{"formula": "amorphous InGaZnO4 of low density (5.24 g/cm³)", "case": "O atom (bonded to 3 In; 3.40 Å from the defect) at interstitial H (charge +1; as a hydroxyl; nearest metals Zn at 2.5 Å, Zn at 2.5 Å, In at 2.8 Å, In at 2.8 Å and Ga at 2.9 Å)", "xc": "r²SCAN", "remark": "such values missed their lab check; a learned potential made the glass; includes a lasting rearrangement of the glass", "quadrupole coupling C_Q of ¹⁷O [MHz]": 3.37, "field-gradient asymmetry η": 0.06}